Formula	System	Functional	Remark	Bader charge of the molecule's atoms together [e]	Nearest H–S distance (H in the molecule, S in the sheet) [angstrom]	Maximal single-atom displacement in the host sheet [angstrom]	Total magnetization [μB]
one H2 molecule on free-standing pristine monolayer 1H-MoS2	dissociated and chemisorbed	r2SCAN+rVV10	one such state, which may not be the lowest	-0.01	1.37	0.36	0.00